Q: What does PBE+D3(BJ) give for the (010) facet of AlGaS₃ (space group Cm) (film thickness 7.2 Å) (remark: doubtful: it includes the strain energy of another functional's geometry)?
A: The surface energy per unit area is 0.56 J/m^2.

Task: estimate the PBEsol result for NbTa₃P₄ (space group C2).
Answer: formation energy -1.05 eV per atom